| Crystal | Symmetry | Method | Size of the Br NMR quadrupolar coupling CQ [MHz] | Highest Br NQR frequency [MHz] |
|---|---|---|---|---|
| Br2Cl3RbTl4 | Immm, orthorhombic | r²SCAN+rVV10 | 4.64 | 2.53 |